Computed values

KAtCl4 (I4/mcm) by r2SCAN+rVV10 => mean electron effective mass 1.20 m_e
AgHf2(PO4)3 (R-3c) by r²SCAN => field gradient Vzz (P) 0.40 ×10²¹ V/m², field gradient's asymmetry (P) 0.33